DFT results

According to hybrid DFT (HSE06), Cd5In2Te8 [I-4m2, No. 119] has a calculated least direct gap of 1.50 eV and a calculated band gap with spin-orbit coupling of 1.21 eV.